Calculated properties

We ran r²SCAN on ZrRh3Zn2 [P-3m1] and found that its elastic shear modulus is 73 GPa and its Young's modulus of elasticity is 194 GPa.
When CuAl2Cr3S8 [R3m] is calculated with r²SCAN, the elastic shear modulus is 50 GPa and the Young's modulus of elasticity is 128 GPa.
When NiCuSb2 [P-3m1] is calculated with r²SCAN, the elastic shear modulus is 43 GPa and the Young's modulus of elasticity is 113 GPa.
When Pd3Zn [I4/mmm] is calculated with r²SCAN, the elastic shear modulus is 41 GPa and the Young's modulus of elasticity is 114 GPa.